Computed values

- SF6 (space group C2/m), vacancy on the fluorine sublattice (V_F): DD-RSH-CAM transition level above valence band (+1/0) 7.31 eV, transition level below conduction band (+1/0) 7.67 eV, transition level above valence band (0/-1) 11.24 eV, transition level below conduction band (0/-1) 3.74 eV
- (100) Cr2Te4O11 surface (space group P21/c), O-terminated, with Te, O and O beneath, from the bulk band edges: HSE06 hybrid DFT ionization potential 7.4 eV
- bixbyite In2O3 (space group Ia-3), hafnium dopant on an indium site adjacent to a hafnium dopant on an indium site (Hf_In–Hf_In): HSE06 hybrid DFT net spin moment (charge +2) 0 μB
- (221) Sc2CrF8 surface (space group C2/m), terminated by F (out of ScF), with CrF (out of CrF2) and 2 F beneath, from the bulk band edges: r²SCAN+U electron affinity 3.0 eV